Relaxed structures from a DFT study of Cd on Al's site at the threading edge (a-type) dislocation in AlN (P63mc)

They can include metastable forms and reference structures, such as a clean host or a free molecule. Learned potentials proposed many of the starting structures, and made any amorphous part.

The defect in the dipole's cell (Al339CdN340, net moment 1 μB), relaxed in r2SCAN:
680
Lattice="26.4386 0 -0.0002 1.6211 26.9622 -0.0001 0 0 9.9566" pbc="T T T"
Al 21.2 19.353 0.007
Al 23.166 22.018 0.021
Al 20.047 22.13 0
N 26.673 18.957 1.732
N 12.095 9.061 1.822
N 25.313 16.219 1.838
N 23.994 19.047 1.763
N 27.277 21.873 1.83
N 22.017 0.201 1.903
N 25.287 0.164 1.901
N 2.149 0.262 1.899
N 5.474 0.423 1.898
N 18.704 0.369 1.903
N 8.797 0.592 1.9
N 15.386 0.56 1.903
N 12.092 0.66 1.902
N 0.469 2.837 1.896
N 23.671 2.828 1.896
N 3.742 2.937 1.897
N 20.425 2.907 1.899
N 7.059 3.102 1.899
N 17.127 3.077 1.901
N 10.421 3.305 1.902
N 13.774 3.294 1.903
N 2.043 5.525 1.893
N 22.112 5.523 1.893
N 25.293 5.484 1.891
N 5.269 5.648 1.897
N 18.907 5.642 1.899
N 8.565 5.864 1.906
N 15.626 5.857 1.907
N 12.094 6.248 1.933
N 23.768 8.191 1.882
N 26.833 8.186 1.882
N 3.449 8.278 1.882
N 20.725 8.29 1.884
N 6.447 8.466 1.879
N 17.738 8.473 1.882
N 14.867 8.75 1.858
N 9.321 8.752 1.857
N 1.852 10.94 1.872
N 25.304 10.883 1.871
N 22.323 10.959 1.875
N 4.797 11.127 1.875
N 19.386 11.15 1.879
N 7.701 11.375 1.871
N 16.484 11.383 1.874
N 10.597 11.622 1.858
N 13.591 11.623 1.859
N 23.832 13.61 1.861
N 26.785 13.591 1.858
N 3.262 13.787 1.869
N 20.923 13.827 1.876
N 6.17 14.029 1.874
N 18.013 14.051 1.879
N 9.098 14.239 1.871
N 15.087 14.247 1.873
N 12.093 14.313 1.87
N 1.748 16.426 1.855
N 22.443 16.483 1.87
N 4.639 16.689 1.873
N 19.543 16.725 1.881
N 7.582 16.883 1.876
N 16.599 16.901 1.881
N 10.581 16.985 1.877
N 13.602 16.991 1.878
N 3.021 19.338 1.873
N 21.163 19.385 1.889
N 5.978 19.516 1.877
N 18.194 19.549 1.886
N 9.014 19.632 1.881
N 15.159 19.65 1.885
N 12.087 19.679 1.884
N 23.234 21.953 1.855
N 4.052 22.05 1.894
N 20.054 22.115 1.905
N 7.285 22.212 1.891
N 10.486 22.309 1.891
N 13.67 22.327 1.893
N 16.853 22.261 1.897
N 25.262 24.429 1.91
N 2.184 24.547 1.903
N 21.894 24.635 1.91
N 5.518 24.721 1.896
N 18.586 24.817 1.902
N 8.815 24.879 1.896
N 15.321 24.944 1.899
N 12.076 24.965 1.897
Cd 25.261 20.847 2.334
Al 25.3 17.959 2.425
Al 22.036 2.013 2.477
Al 25.288 1.974 2.476
Al 2.124 2.06 2.476
Al 5.431 2.216 2.477
Al 18.744 2.17 2.479
Al 8.768 2.396 2.477
Al 15.419 2.367 2.479
Al 12.095 2.476 2.478
Al 0.456 4.635 2.477
Al 23.694 4.628 2.478
Al 3.681 4.73 2.478
Al 20.485 4.707 2.479
Al 6.955 4.89 2.481
Al 17.228 4.871 2.482
Al 10.318 5.097 2.5
Al 13.88 5.087 2.502
Al 1.951 7.32 2.479
Al 22.214 7.32 2.481
Al 25.299 7.28 2.478
Al 5.019 7.439 2.482
Al 19.161 7.437 2.484
Al 8.015 7.629 2.485
Al 16.173 7.625 2.486
Al 10.838 7.934 2.492
Al 13.349 7.93 2.492
Al 23.793 9.981 2.477
Al 26.813 9.975 2.476
Al 3.379 10.072 2.478
Al 20.798 10.085 2.48
Al 6.332 10.263 2.477
Al 17.855 10.274 2.479
Al 9.232 10.527 2.474
Al 14.957 10.528 2.475
Al 12.094 10.761 2.473
Al 1.853 12.721 2.472
Al 22.324 12.743 2.475
Al 25.304 12.66 2.47
Al 4.786 12.921 2.473
Al 19.401 12.949 2.477
Al 7.696 13.162 2.474
Al 16.491 13.173 2.477
Al 10.613 13.373 2.478
Al 13.575 13.375 2.479
Al 23.816 15.375 2.466
Al 26.797 15.352 2.463
Al 3.268 15.572 2.469
Al 20.925 15.619 2.477
Al 6.167 15.822 2.474
Al 18.019 15.845 2.479
Al 9.107 16.013 2.477
Al 15.078 16.022 2.48
Al 12.093 16.083 2.479
Al 1.711 18.197 2.471
Al 22.515 18.272 2.476
Al 4.556 18.483 2.472
Al 19.627 18.52 2.483
Al 7.527 18.667 2.475
Al 16.649 18.686 2.481
Al 10.562 18.766 2.477
Al 13.615 18.772 2.479
Al 2.492 21.078 2.452
Al 21.612 21.138 2.48
Al 5.72 21.288 2.467
Al 18.407 21.327 2.479
Al 8.912 21.414 2.472
Al 15.241 21.434 2.477
Al 12.081 21.463 2.475
Al 26.99 23.628 2.464
Al 23.52 23.693 2.478
Al 3.902 23.831 2.469
Al 20.191 23.905 2.478
Al 7.204 23.997 2.472
Al 10.463 24.098 2.474
Al 13.691 24.118 2.476
Al 16.922 24.052 2.478
Al 2.14 26.349 2.475
Al 25.268 26.271 2.472
Al 21.947 26.432 2.481
Al 5.467 26.511 2.474
Al 18.628 26.616 2.478
Al 8.787 26.673 2.474
Al 15.34 26.746 2.477
Al 12.076 26.765 2.475
N 10.807 7.843 4.344
N 13.381 7.838 4.345
N 12.095 10.73 4.331
N 26.806 15.331 4.335
N 23.805 15.354 4.34
N 25.308 17.93 4.286
N 1.662 18.186 4.337
N 22.033 2.031 4.389
N 25.29 1.994 4.387
N 2.125 2.082 4.386
N 5.433 2.244 4.387
N 18.744 2.189 4.391
N 8.773 2.423 4.392
N 15.415 2.391 4.394
N 12.095 2.498 4.393
N 0.455 4.649 4.381
N 23.695 4.639 4.382
N 3.678 4.747 4.382
N 20.489 4.72 4.384
N 6.951 4.911 4.387
N 17.233 4.888 4.389
N 10.334 5.129 4.395
N 13.863 5.119 4.396
N 1.947 7.32 4.371
N 22.219 7.317 4.372
N 25.299 7.28 4.372
N 5.005 7.432 4.369
N 19.176 7.426 4.372
N 7.984 7.604 4.364
N 16.206 7.598 4.366
N 23.79 9.971 4.365
N 26.815 9.967 4.363
N 3.385 10.059 4.364
N 20.793 10.07 4.367
N 6.338 10.244 4.365
N 17.851 10.252 4.368
N 9.236 10.498 4.355
N 14.953 10.498 4.357
N 25.303 12.647 4.354
N 1.864 12.705 4.356
N 22.311 12.725 4.36
N 4.801 12.902 4.362
N 19.389 12.928 4.368
N 7.711 13.141 4.362
N 16.479 13.151 4.366
N 10.621 13.353 4.353
N 13.568 13.355 4.355
N 3.274 15.556 4.353
N 20.921 15.605 4.365
N 6.176 15.803 4.364
N 18.012 15.827 4.371
N 9.114 15.999 4.363
N 15.072 16.008 4.366
N 12.093 16.072 4.364
N 22.552 18.267 4.361
N 4.535 18.466 4.363
N 19.647 18.506 4.376
N 7.519 18.66 4.37
N 16.656 18.679 4.376
N 10.56 18.763 4.372
N 13.617 18.769 4.373
N 2.416 21.078 4.395
N 21.683 21.141 4.408
N 5.696 21.295 4.384
N 18.432 21.332 4.392
N 8.905 21.424 4.381
N 15.249 21.441 4.384
N 12.082 21.472 4.381
N 26.953 23.637 4.392
N 23.557 23.687 4.4
N 3.89 23.853 4.386
N 20.202 23.92 4.394
N 7.201 24.019 4.385
N 10.464 24.117 4.385
N 13.694 24.134 4.386
N 16.926 24.068 4.39
N 25.266 26.295 4.392
N 2.136 26.366 4.391
N 21.951 26.442 4.395
N 5.467 26.539 4.387
N 18.628 26.638 4.393
N 8.79 26.7 4.388
N 12.078 26.788 4.389
N 15.339 26.767 4.39
N 25.347 20.729 4.791
Al 8.551 5.872 4.941
Al 15.64 5.863 4.942
Al 12.092 6.305 4.863
Al 12.095 9.002 4.943
Al 25.312 16.214 4.934
Al 22.015 0.227 4.966
Al 25.289 0.19 4.964
Al 2.15 0.287 4.964
Al 18.703 0.39 4.967
Al 5.475 0.452 4.964
Al 8.799 0.616 4.963
Al 15.384 0.582 4.965
Al 12.091 0.68 4.963
Al 23.672 2.847 4.964
Al 0.471 2.858 4.963
Al 20.425 2.929 4.964
Al 3.742 2.961 4.962
Al 7.058 3.128 4.961
Al 17.127 3.099 4.962
Al 10.421 3.33 4.955
Al 13.773 3.319 4.956
Al 2.04 5.537 4.961
Al 22.117 5.533 4.962
Al 25.294 5.495 4.962
Al 5.259 5.66 4.957
Al 18.917 5.651 4.959
Al 23.769 8.189 4.965
Al 26.833 8.185 4.964
Al 3.446 8.274 4.964
Al 20.728 8.282 4.966
Al 6.441 8.452 4.965
Al 17.745 8.456 4.966
Al 9.325 8.717 4.957
Al 14.863 8.714 4.958
Al 1.858 10.93 4.964
Al 22.317 10.947 4.966
Al 25.304 10.875 4.964
Al 4.807 11.109 4.963
Al 19.377 11.131 4.966
Al 7.714 11.352 4.963
Al 16.473 11.36 4.965
Al 10.609 11.593 4.962
Al 13.58 11.594 4.963
Al 23.826 13.598 4.962
Al 26.79 13.579 4.96
Al 3.275 13.769 4.961
Al 20.913 13.809 4.965
Al 6.185 14.007 4.963
Al 18 14.028 4.968
Al 9.112 14.219 4.965
Al 15.074 14.226 4.967
Al 12.094 14.297 4.965
Al 1.745 16.405 4.954
Al 22.452 16.469 4.962
Al 4.642 16.669 4.964
Al 19.542 16.705 4.972
Al 7.587 16.867 4.967
Al 16.595 16.884 4.972
Al 10.583 16.975 4.968
Al 13.6 16.98 4.969
Al 26.589 19.011 4.988
Al 24.089 19.079 5.028
Al 2.971 19.314 4.966
Al 21.209 19.361 4.981
Al 5.953 19.504 4.97
Al 18.215 19.536 4.978
Al 9.006 19.629 4.969
Al 15.165 19.645 4.973
Al 12.087 19.678 4.97
Al 27.074 21.846 5.026
Al 4.013 22.063 4.967
Al 20.09 22.125 4.98
Al 7.272 22.225 4.967
Al 10.484 22.321 4.967
Al 13.673 22.336 4.969
Al 16.864 22.269 4.972
Al 25.264 24.473 4.968
Al 2.175 24.558 4.965
Al 21.905 24.635 4.976
Al 5.514 24.745 4.966
Al 18.589 24.834 4.97
Al 8.815 24.901 4.965
Al 12.077 24.983 4.966
Al 15.321 24.96 4.967
Al 23.393 21.922 5.08
N 9.321 8.752 6.835
N 14.867 8.75 6.837
N 12.095 9.061 6.8
N 1.852 10.939 6.85
N 25.304 10.882 6.849
N 7.701 11.375 6.849
N 10.597 11.622 6.836
N 13.591 11.624 6.837
N 23.832 13.609 6.839
N 26.786 13.587 6.835
N 3.264 13.784 6.847
N 9.098 14.239 6.849
N 12.094 14.313 6.848
N 25.315 16.207 6.791
N 1.749 16.416 6.829
N 22.454 16.49 6.846
N 26.651 19.032 6.827
N 3.013 19.332 6.84
N 22.018 0.204 6.882
N 25.286 0.165 6.879
N 2.147 0.259 6.878
N 5.473 0.422 6.876
N 18.704 0.368 6.881
N 8.797 0.592 6.878
N 15.386 0.559 6.881
N 12.092 0.66 6.88
N 0.469 2.837 6.874
N 23.671 2.829 6.875
N 3.742 2.936 6.875
N 20.425 2.908 6.878
N 7.059 3.101 6.877
N 17.127 3.077 6.879
N 10.421 3.304 6.881
N 13.774 3.293 6.881
N 2.044 5.524 6.871
N 22.112 5.523 6.872
N 25.293 5.484 6.869
N 5.269 5.648 6.876
N 18.907 5.642 6.877
N 8.565 5.863 6.884
N 15.626 5.857 6.885
N 12.094 6.248 6.911
N 23.768 8.19 6.861
N 26.833 8.185 6.86
N 3.449 8.278 6.86
N 20.725 8.29 6.862
N 6.447 8.465 6.858
N 17.738 8.473 6.86
N 22.323 10.959 6.853
N 4.797 11.126 6.853
N 19.386 11.151 6.858
N 16.484 11.384 6.852
N 20.925 13.83 6.855
N 6.17 14.029 6.852
N 18.014 14.051 6.857
N 15.088 14.247 6.851
N 4.637 16.688 6.852
N 19.547 16.727 6.861
N 7.581 16.883 6.854
N 16.601 16.901 6.859
N 10.581 16.985 6.855
N 13.603 16.991 6.857
N 24.054 19.13 6.876
N 21.177 19.384 6.858
N 5.972 19.515 6.856
N 18.202 19.547 6.866
N 9.013 19.632 6.859
N 15.161 19.649 6.864
N 12.088 19.678 6.862
N 27.144 21.821 6.912
N 23.32 21.914 6.923
N 4.035 22.047 6.869
N 20.065 22.114 6.88
N 7.28 22.211 6.869
N 10.485 22.309 6.869
N 13.671 22.327 6.871
N 16.856 22.26 6.874
N 25.261 24.443 6.888
N 2.173 24.535 6.88
N 21.9 24.629 6.885
N 5.514 24.718 6.875
N 18.589 24.815 6.881
N 8.814 24.878 6.874
N 15.322 24.943 6.877
N 12.076 24.964 6.875
Al 25.524 20.579 7.277
Al 1.854 12.719 7.449
Al 25.304 12.658 7.448
Al 26.798 15.346 7.439
Al 23.82 15.373 7.443
Al 3.266 15.57 7.448
Al 25.319 17.921 7.418
Al 1.695 18.188 7.429
Al 22.541 18.285 7.446
Al 2.47 21.067 7.429
Al 21.643 21.142 7.427
Al 5.713 21.287 7.443
Al 8.91 21.414 7.45
Al 23.531 23.677 7.448
Al 3.894 23.828 7.448
Al 22.036 2.014 7.455
Al 25.289 1.974 7.454
Al 2.123 2.058 7.455
Al 5.431 2.215 7.455
Al 18.745 2.169 7.456
Al 8.768 2.395 7.455
Al 15.419 2.367 7.456
Al 12.095 2.476 7.456
Al 0.456 4.635 7.455
Al 23.694 4.628 7.456
Al 3.681 4.729 7.456
Al 20.485 4.708 7.457
Al 6.955 4.889 7.459
Al 17.228 4.871 7.46
Al 10.318 5.097 7.478
Al 13.88 5.087 7.48
Al 1.951 7.32 7.457
Al 22.214 7.32 7.459
Al 25.299 7.279 7.457
Al 5.019 7.439 7.46
Al 19.161 7.437 7.462
Al 8.015 7.628 7.463
Al 16.174 7.625 7.464
Al 10.838 7.934 7.471
Al 13.349 7.93 7.471
Al 23.793 9.981 7.455
Al 26.814 9.975 7.454
Al 3.379 10.071 7.455
Al 20.798 10.086 7.458
Al 6.332 10.263 7.455
Al 17.855 10.274 7.457
Al 9.232 10.527 7.453
Al 14.957 10.528 7.454
Al 12.095 10.761 7.452
Al 22.324 12.743 7.453
Al 4.787 12.92 7.452
Al 19.403 12.951 7.455
Al 7.697 13.162 7.453
Al 16.492 13.174 7.456
Al 10.613 13.373 7.456
Al 13.576 13.375 7.457
Al 20.933 15.626 7.454
Al 6.167 15.822 7.453
Al 18.023 15.846 7.458
Al 9.106 16.013 7.456
Al 15.079 16.022 7.458
Al 12.093 16.083 7.457
Al 4.548 18.483 7.452
Al 19.641 18.523 7.46
Al 7.524 18.667 7.453
Al 16.653 18.686 7.458
Al 10.561 18.766 7.455
Al 13.616 18.772 7.457
Al 18.414 21.328 7.45
Al 15.242 21.434 7.454
Al 12.081 21.463 7.453
Al 26.967 23.622 7.452
Al 20.197 23.902 7.452
Al 7.202 23.996 7.45
Al 10.462 24.098 7.452
Al 13.692 24.118 7.454
Al 16.924 24.051 7.455
Al 2.137 26.341 7.451
Al 25.267 26.273 7.453
Al 21.949 26.428 7.451
Al 5.465 26.509 7.453
Al 18.63 26.615 7.455
Al 8.787 26.672 7.453
Al 15.34 26.745 7.454
Al 12.076 26.765 7.453
N 1.947 7.319 9.349
N 25.299 7.28 9.35
N 5.005 7.431 9.347
N 7.984 7.604 9.342
N 16.205 7.599 9.344
N 10.807 7.843 9.323
N 13.381 7.838 9.323
N 23.79 9.97 9.343
N 26.816 9.965 9.342
N 3.386 10.056 9.343
N 20.792 10.068 9.346
N 6.338 10.243 9.343
N 17.85 10.252 9.346
N 9.236 10.498 9.333
N 14.953 10.498 9.335
N 12.095 10.73 9.309
N 25.303 12.642 9.332
N 1.867 12.699 9.334
N 22.308 12.72 9.338
N 4.803 12.899 9.341
N 19.388 12.928 9.346
N 7.711 13.14 9.34
N 16.478 13.151 9.344
N 10.621 13.353 9.332
N 13.568 13.355 9.333
N 23.803 15.342 9.322
N 26.81 15.317 9.316
N 3.278 15.55 9.334
N 20.919 15.602 9.343
N 6.178 15.802 9.342
N 18.011 15.826 9.349
N 9.115 15.999 9.341
N 15.071 16.007 9.345
N 12.093 16.072 9.342
N 25.319 17.857 9.257
N 1.697 18.163 9.298
N 22.526 18.255 9.321
N 4.545 18.465 9.344
N 7.523 18.66 9.348
N 10.561 18.763 9.35
N 25.588 20.62 9.306
N 22.034 2.034 9.367
N 25.29 1.994 9.365
N 2.125 2.083 9.364
N 5.433 2.244 9.365
N 18.741 2.196 9.368
N 8.773 2.423 9.37
N 15.414 2.393 9.372
N 12.095 2.499 9.372
N 0.456 4.649 9.359
N 23.695 4.639 9.36
N 3.678 4.747 9.36
N 20.489 4.721 9.362
N 6.951 4.911 9.365
N 17.232 4.89 9.367
N 10.333 5.129 9.373
N 13.863 5.119 9.374
N 22.219 7.317 9.351
N 19.175 7.426 9.35
N 19.64 18.506 9.355
N 16.652 18.677 9.354
N 13.616 18.768 9.351
N 2.464 21.067 9.353
N 21.61 21.138 9.363
N 5.705 21.296 9.36
N 18.414 21.333 9.367
N 8.907 21.424 9.359
N 15.244 21.441 9.362
N 12.081 21.472 9.359
N 23.526 23.736 9.372
N 26.958 23.651 9.37
N 3.891 23.853 9.366
N 20.194 23.925 9.374
N 7.202 24.02 9.363
N 10.464 24.118 9.363
N 13.692 24.135 9.364
N 16.923 24.07 9.368
N 25.264 26.296 9.375
N 2.138 26.367 9.368
N 5.468 26.54 9.365
N 21.943 26.462 9.369
N 18.625 26.642 9.37
N 8.79 26.701 9.366
N 12.078 26.788 9.367
N 15.338 26.768 9.368
Al 12.092 6.305 9.841
Al 26.602 19.015 9.831
Al 22.014 0.231 9.943
Al 25.29 0.19 9.941
Al 2.151 0.287 9.941
Al 18.698 0.4 9.945
Al 5.475 0.453 9.942
Al 8.799 0.617 9.941
Al 15.382 0.584 9.943
Al 12.091 0.681 9.941
Al 23.672 2.847 9.942
Al 0.471 2.858 9.941
Al 20.424 2.93 9.942
Al 3.743 2.961 9.94
Al 7.058 3.128 9.939
Al 17.126 3.102 9.94
Al 10.421 3.331 9.933
Al 13.772 3.32 9.934
Al 2.04 5.537 9.939
Al 22.117 5.533 9.94
Al 25.294 5.495 9.941
Al 5.259 5.66 9.935
Al 18.917 5.651 9.937
Al 8.551 5.872 9.919
Al 15.639 5.864 9.92
Al 23.769 8.188 9.943
Al 26.833 8.184 9.942
Al 3.446 8.273 9.942
Al 20.728 8.281 9.944
Al 6.441 8.451 9.943
Al 17.745 8.456 9.945
Al 9.325 8.717 9.935
Al 14.863 8.714 9.936
Al 12.095 9.002 9.921
Al 1.859 10.926 9.942
Al 22.316 10.944 9.944
Al 25.304 10.871 9.942
Al 4.807 11.108 9.942
Al 19.377 11.131 9.944
Al 7.714 11.351 9.941
Al 16.472 11.36 9.943
Al 10.609 11.593 9.94
Al 13.58 11.594 9.941
Al 23.823 13.589 9.94
Al 26.793 13.569 9.938
Al 3.276 13.766 9.938
Al 20.912 13.807 9.942
Al 6.186 14.007 9.941
Al 17.999 14.028 9.946
Al 9.112 14.219 9.943
Al 15.074 14.226 9.946
Al 12.094 14.297 9.943
Al 25.315 16.182 9.936
Al 1.747 16.402 9.929
Al 22.451 16.465 9.939
Al 4.644 16.668 9.94
Al 19.54 16.703 9.948
Al 7.588 16.867 9.945
Al 16.594 16.884 9.95
Al 10.583 16.975 9.946
Al 13.599 16.98 9.947
Al 24.098 19.046 9.884
Al 2.979 19.307 9.945
Al 5.959 19.506 9.947
Al 9.008 19.63 9.947
Al 12.087 19.678 9.948
Al 27.122 21.812 9.886
Al 4.025 22.059 9.942
Al 7.276 22.226 9.944
Al 10.484 22.321 9.945
Al 13.67 22.337 9.947
Al 16.854 22.271 9.95
Al 25.265 24.47 9.945
Al 2.174 24.558 9.943
Al 5.515 24.745 9.943
Al 18.582 24.84 9.948
Al 8.815 24.902 9.944
Al 12.077 24.983 9.944
Al 15.319 24.962 9.946
Al 18.208 19.535 9.954
Al 15.162 19.645 9.95
Al 21.882 24.674 9.954
